First-principles data

Pd4Au4Bi (space group C2/m)
functional: DFT (PBEsol)
cell parameter a: 9.552 Å
b: 8.686 Å
length of lattice vector c: 3.981 Å
density: 15.73 g/cm^3
mean nearest-neighbour distance: 2.830 Å
average nearest-neighbor distance around Au (CN = 12): 2.860 Å